Calculations on a nearest-neighbor Nb_Hf–N_i pair in monoclinic HfO2 (space group P21/c) with hybrid DFT (HSE06) (remark: Nb_Hf–N_i can rearrange into a lower defect) yield a net spin magnetic moment ms at defect charge +4 of 0 μ_B, a net spin magnetic moment ms at defect charge +3 of 1 μ_B, a net spin magnetic moment ms at defect charge +2 of 0 μ_B, a net spin magnetic moment ms at defect charge 0 of 0 μ_B and a net spin magnetic moment ms at defect charge -4 of 2 μ_B.
Calculations on a nearest-neighbor N_O–Si_Ga pair in β-Ga2O3 with hybrid DFT (HSE06) (remark: the host may rearrange around N_O–Si_Ga(+6); N_O–Si_Ga(+6) may not be converged) yield a net spin magnetic moment ms at defect charge +6 of 0 μ_B.
With hybrid DFT (HSE06), we obtain for a nearest-neighbor Cd_Ga–F_i pair in GaN (remark: Cd_Ga–F_i can rearrange into a lower defect) a net spin magnetic moment ms at defect charge -1 of 1 μ_B and a net spin magnetic moment ms at defect charge -2 of 0 μ_B.
With hybrid DFT (HSE06), we obtain for Mg on Al's site next to Mg on Al's site in alpha-Al2O3 (space group R-3c) (remark: the host may rearrange around Mg_Al–Mg_Al(+2); another spin is within 0.1 eV) a net spin magnetic moment ms at defect charge +2 of 2 μ_B.
Calculations on a nearest-neighbor Cl_O–N_O pair in monoclinic O2Zr (space group P21/c) with hybrid DFT (HSE06) yield a net spin magnetic moment ms at defect charge +3 of 1 μ_B, a net spin magnetic moment ms at defect charge 0 of 0 μ_B and a net spin magnetic moment ms at defect charge -1 of 1 μ_B.
Calculations on a nearest-neighbor Ge_Si–V_Si pair in 4H-CSi (space group P63mc) with hybrid DFT (HSE06) (remark: Ge_Si–v_Si(0) can rearrange into a lower defect; Ge_Si–v_Si can rearrange into a lower defect; another spin is within 0.1 eV) yield a net spin magnetic moment ms at defect charge 0 of 0 μ_B.
With hybrid DFT (HSE06), we obtain for a nearest-neighbor As_Si–Mg_Si pair in alpha-quartz O2Si (space group P3221) (remark: the host may rearrange around As_Si–Mg_Si(+2)) a net spin magnetic moment ms at defect charge +2 of 1 μ_B.